First-principles data

## Ba3SrMg2S6 (Cm)
PBEsol results
electron effective mass: 0.43 m_0

## BaRaCaSeO6 (F-43m)
PBEsol results
electron effective mass: 0.47 m_0

## Y2S2Se (Immm)
WC results
electron effective mass: 0.42 m_0

## BaSr3Bi2In2S10 (Cm)
PBEsol results
electron effective mass: 0.27 m_0